Computed values

ScHf2InN (space group P4/mmm) was studied in r2SCAN, where its formation energy equals -1.0 eV per atom.
Within r2SCAN, δ-MoN (space group P63mc) is found to have a density of 9.09 g/cm³, an energy above competing phases of 32 meV/atom, a cohesive energy of 5.71 eV/atom and a states at Fermi level of 0.35 per eV per atom. Measurements on MoN (hexagonal) find a density of 9.18 g/cm³ (theoretical density).
monoclinic Tl4Sr5O7 (space group C2/m) was studied in HSE06, where its calculated least direct gap equals 2.93 eV and its density equals 6.97 g/cm³.
Gd12Mg3Al10Si6O48 (space group R-3) was studied in r2SCAN, where its calculated band gap equals 4.4 eV.
Within r2SCAN, tetragonal HgBeF4 (space group I41/amd) is found to have a net magnetic moment of 0.0 μB per atom.
monoclinic Cs3Rh2Se4 (space group C2/c) was studied in r2SCAN, where its shear modulus equals 8 GPa and its Young's modulus equals 20 GPa.
Within r2SCAN, perovskite CaRhO3 is found to have a shear modulus of 60 GPa and a Young's modulus of 156 GPa.
Within r2SCAN+rVV10, orthorhombic TlGeCl3 (space group P212121) is found to have a net magnetic moment of 0.0 μB per atom.
Within r2SCAN, triclinic Y3NbO7 (space group P1) is found to have a volume of 13 Å³ per atom.
Within r2SCAN, an orthorhombic ThGeO(021) slab (space group Cmcm) is found to have an adsorption energy of H by r2SCAN of -0.15 eV.
Within r2SCAN, orthorhombic CdP2H (space group C2221) is found to have a formation energy of -0.1 eV per atom.
Sb4TeSe5 (space group R-3m) was studied in r2SCAN+rVV10, where its volume equals 28 Å³ per atom.
orthorhombic K3Mn2H2Cl5 (space group Immm) was studied in r2SCAN+rVV10, without spin-orbit coupling, averaged at 300 K, over all directions, where its mean hole mass equals 1.61 mₑ.
tetragonal Ni4Be2Zn2Si (space group I4mm) was studied in r2SCAN, where its volume equals 10 Å³ per atom.
orthorhombic Cs5As3O10 (space group P212121) was studied in r2SCAN+rVV10, where its density equals 4.64 g/cm³, its energy above competing phases equals -14 meV/atom and its cohesive energy equals 4.15 eV/atom.
Within r2SCAN, hexagonal RbAl6Si2F27 (space group P-6m2) is found to have a volume of 15 Å³ per atom.
minrecordite CaZn(CO3)2 was studied in r2SCAN, where its net magnetic moment equals 0.0 μB per atom.
The (20-21) surface of MnCoSb2 (space group P-3m1) was studied in r2SCAN, where its work function equals 4.5 eV.
Within HSE06, orthorhombic K5Tl3O (space group Immm) is found to have a calculated band gap of 0.5 eV.
Fe2As (space group P-62m) was studied in OFR2, where its largest atomic moment equals 2.35 μB, its magnetisation equals 0.99 T, its size of the spin polarisation at Fermi level equals 66 % and its lead of parallel spins over the best other order equals 37 meV per magnetic atom. When Fe2As (P4/nmm) is measured, the ordered moment is 1.28 μB (for Fe, 290 K, Fe I site).
CaMg3Be4Si8P16 (space group P1) was studied in LAK, where its net magnetic moment equals 0.0 μB per atom.
rhombohedral Sc4Zr15N20 (space group R-3m) was studied in r2SCAN, where its density equals 6.47 g/cm³, its energy above competing phases equals 72 meV/atom, its cohesive energy equals 6.98 eV/atom and its states at Fermi level equals 0.24 per eV per atom.
Within r2SCAN, Ba2Bi2O5 (space group Pnma) is found to have a bulk modulus of 40 GPa.
The (010) surface of ScInSe3 (space group Cmc21) was studied in r2SCAN+rVV10, where its ionization potential equals 6.3 eV.